Calculated properties

reaction Ru(cod)(CO)3* + O* → Ru(cod)(CO)2* + CO2* on Ru(0001) precovered with 7.5 O per nm², 1.59 nm² cell, cod: 1,5-cyclooctadiene
functional: rev-vdW-DF2
remark: the barrier may be too low, as DFT didn't follow the whole path; DFT didn't follow the whole path
Ru-O separation at the saddle point for the dissociating bond: 2.37 angstrom
TS C···O distance (bond formation): 1.81 angstrom
magnitude of the imaginary frequency at the transition state in the rigid-slab approximation: 472 cm-1
net adsorbate charge at the transition state from Bader analysis: -1.04 e
zero-point vibrational energy correction to the forward reaction barrier: -0.02 eV